First-principles data

compound & symmetry & functional & remark & largest local moment [μB] & magnetisation μ$_{0M}$ [T] & absolute value of the spin polarization at E$_{F}$ [%] & ferromagnetic stabilization energy relative to the lowest competing magnetic order [meV per magnetic atom] \\
\hline
Ag7BiCr8Zr8S32 & Fmm2 & DFT-r2SCAN & the magnetic order is undecided & 2.89 & 0.25 & 55 & 2 \\